DFT results

With DFT (r2SCAN), we obtain for VCdNaO$_{4}$ (space group Cmcm) a mean onsite force constant of the sodium atoms of 51 N/m, a mean onsite force constant of the cadmium atoms of 130 N/m, a mean onsite force constant of the vanadium atoms of 804 N/m and a mean onsite force constant of the oxygen atoms of 228 N/m. With DFT (r2SCAN), we obtain for ytterbium oxysulfide (space group P-3m1) a mean onsite force constant of the ytterbium atoms of 204 N/m, a mean onsite force constant of the oxygen atoms of 165 N/m and a mean onsite force constant of the sulfur atoms of 114 N/m. Calculations on KSH (space group P21/m) with DFT (r2SCAN) yield a mean onsite force constant of the potassium atoms of 30 N/m, a mean onsite force constant of the hydrogen atoms of 140 N/m and a mean onsite force constant of the sulfur atoms of 163 N/m. With DFT (r2SCAN), we obtain for Hf7TiO16 (space group P1) a mean onsite force constant of the hafnium atoms of 366 N/m, a mean onsite force constant of the titanium atoms of 293 N/m and a mean onsite force constant of the oxygen atoms of 229 N/m. With r2SCAN+rVV10, we obtain for C$_{10}$H$_{8}$CdN$_{2}$O$_{2}$S$_{2}$ (space group P2$_{1}$/c) a mean onsite force constant of the nitrogen atoms of 746 N/m, a mean onsite force constant of the hydrogen atoms of 230 N/m, a mean onsite force constant of the cadmium atoms of 104 N/m, a mean onsite force constant of the carbon atoms of 774 N/m, a mean onsite force constant of the oxygen atoms of 284 N/m and a mean onsite force constant of the sulfur atoms of 214 N/m. With DFT (r2SCAN), we obtain for dihydroxyaluminum sodium carbonate (space group Imma) a mean onsite force constant of the sodium atoms of 49 N/m, a mean onsite force constant of the aluminum atoms of 364 N/m, a mean onsite force constant of the hydrogen atoms of 253 N/m, a mean onsite force constant of the carbon atoms of 912 N/m and a mean onsite force constant of the oxygen atoms of 425 N/m. Calculations on iron(III) fluoride (space group Fd-3m) with r2SCAN+U yield a mean onsite force constant of the iron atoms of 330 N/m and a mean onsite force constant of the fluorine atoms of 129 N/m. With DFT (r2SCAN), we obtain for CuBiLa$_{2}$S$_{5}$ (space group Pnma) a mean onsite force constant of the lanthanum atoms of 105 N/m, a mean onsite force constant of the bismuth atoms of 109 N/m, a mean onsite force constant of the copper atoms of 53 N/m and a mean onsite force constant of the sulfur atoms of 94 N/m. With DFT (r2SCAN), we obtain for NiMgTb (space group Cmcm) a mean onsite force constant of the terbium atoms of 94 N/m, a mean onsite force constant of the magnesium atoms of 49 N/m and a mean onsite force constant of the nickel atoms of 68 N/m. With DFT (r2SCAN), we obtain for paraelectric tin thiohypodiphosphate a mean onsite force constant of the tin atoms of 53 N/m, a mean onsite force constant of the phosphorus atoms of 367 N/m and a mean onsite force constant of the sulfur atoms of 138 N/m. With DFT (r2SCAN), we obtain for L12 Al$_{3}$Tm a mean onsite force constant of the thulium atoms of 195 N/m and a mean onsite force constant of the aluminum atoms of 94 N/m. Calculations on Cd$_{3}$O$_{2}$S (space group Cc) with DFT (r2SCAN) yield a mean onsite force constant of the cadmium atoms of 124 N/m, a mean onsite force constant of the oxygen atoms of 148 N/m and a mean onsite force constant of the sulfur atoms of 127 N/m.